Computed values

BaYCuSe3 in P21/m, (010) surface, 8.2 Å film / HISS / ionization potential 5.61 eV
tetragonal La5CSe4 in #79 / hybrid DFT (HSE06) / density of states within about 0.4 eV of the Fermi level 0.378 states/eV per atom
trigonal Mg4Zn4S5Se3 in #156, In_Zn center (site 4 of 4), sublattice concentration 1/12 / DFT (r2SCAN) / lattice constant a 4.009 Å / lattice constant c 26.15 Å / mean distance from the doped site to its 4 nearest neighbours 2.641 Å / change in volume per atom 1.937 %
tetragonal ordered Sr0.75Ca0.25Zn in #123, La_Ca center, sublattice concentration 1/4 / DFT (r2SCAN) / lattice constant a 3.841 Å / lattice constant c 15.27 Å / mean distance from the doped site to its 8 nearest neighbours 3.175 Å / change in volume per atom 0.437 %
TaVMoC2 in R3m, (11-20) surface, 7.6 Å film / DFT (PBEsol) / density of states within about 0.2 eV of the Fermi level 0.745 states/eV per atom
orthorhombic In2AlAs3 in #20, (110)-oriented surface, 5.6-Å-thick slab / DFT (PBEsol) / mean distance to the nearest neighbour 2.565 Å / distance between the film's outermost nuclei 4.669 Å / shortest distance between two atoms 2.462 Å
La2RhSn4 in Amm2, (010) surface, 6.9 Å film / hybrid DFT (HSE06) (remark: doubtful: the cell's symmetry or starting geometry may have kept it from a lower structure) / work function 3.77 eV
orthorhombic GeSiCSn in #25, (010)-oriented surface, 5.6-Å-thick slab / DFT (r2SCAN) / density of states within about 0.2 eV of the Fermi level 0.440 states/eV per atom
Nb15In in Pm-3m, neutral In-on-Nb antisite (site 2 of 4), 32-atom cell, In-rich / hybrid DFT (HSE06) (remark: doubtful: it includes the strain energy of another functional's geometry) / formation energy -0.29 eV
tetragonal Hf5MnRh4 in #123, (101)-oriented surface, 9.4-Å-thick slab / HSEsol / work function 3.75 eV
LaPtPdIn in P63mc / DFT (PBEsol) / volume 21.3 Å³ per atom
monoclinic Mg2MnI4Br2 in #12 / r2SCAN+rVV10 / density 4.458 g/cm³ / mean distance to the nearest neighbour 2.772 Å / lattice constant a 7.005 Å / lattice constant b 12.11 Å / lattice constant c 6.774 Å / β of the conventional cell 91.58 °